| Crystal | System | Functional | Remark | Result |
|---|---|---|---|---|
| m-HfO2(001) (bare, reconstructed) | one impact of a neutral 25 eV Ar atom, incident along the normal, aimed at a point 0.1 Å from the highest Hf atom, on a line that passes 1.72 Å from O at the top and 0.10 Å from Hf 0.9 Å below the top, slab at 0 K, depths below the host's highest atom, negative above it | r²SCAN molecular dynamics | one trajectory, not a mean | depth of the projectile (at 1.2 fs) -3.47 Å; depth of the projectile (at 7.1 fs) -2.82 Å; depth of the projectile (at 13 fs) -2.17 Å; depth of the projectile (at 18.9 fs) -1.53 Å; depth of the projectile (at 26.2 fs) -0.81 Å; depth of the projectile (at 30.2 fs) -0.60 Å |
| reconstructed adsorbate-free β-Si3N4(0001) | one impact of a neutral 25 eV H atom, incident along the normal, on a line that passes 1.78 Å from N 0.8 Å below the top and 0.46 Å from Si 1.9 Å below the top, slab at 0 K, depths below the host's highest atom, negative above it | r²SCAN molecular dynamics | one trajectory, not a mean | depth of the projectile (at 5.2 fs) 1.43 Å; depth of the projectile (at 6.2 fs) 1.46 Å; depth of the projectile (at 10.2 fs) 1.20 Å; depth of the projectile (at 15.2 fs) 0.39 Å; depth of the projectile (at 20 fs) -0.81 Å; depth of the projectile (at 23.8 fs) -1.83 Å |
| adsorbate-free TiN(100) | one impact of a neutral 50 eV Ar atom, incident along the normal, on a line that passes 1.08 Å from N at the top and 1.12 Å from Ti 0.2 Å below the top, slab at 0 K, depths below the host's highest atom, negative above it | r²SCAN molecular dynamics | one trajectory, not a mean | depth of the projectile (at 0.8 fs) -3.92 Å; depth of the projectile (at 5 fs) -3.27 Å; depth of the projectile (at 9.2 fs) -2.62 Å; depth of the projectile (at 13.4 fs) -1.97 Å; depth of the projectile (at 17.8 fs) -1.33 Å; depth of the projectile (at 22.9 fs) -0.70 Å |
| p(2×2) asymmetric-dimer model of clean Si(100) | one impact of a neutral 50 eV Ar atom, incident at 55° from the normal, on a line that passes 1.52 Å from Si 0.7 Å below the top and 1.34 Å from Si 1.4 Å below the top, slab at 0 K, depths below the host's highest atom, negative above it | r²SCAN molecular dynamics | one trajectory, not a mean | depth of the projectile (at 26 fs) -1.56 Å; depth of the projectile (at 30.2 fs) -1.20 Å; depth of the projectile (at 48.4 fs) -0.18 Å; depth of the projectile (at 51.8 fs) -0.09 Å; depth of the projectile (at 98.7 fs) -0.22 Å; depth of the projectile (at 179.8 fs) -1.39 Å |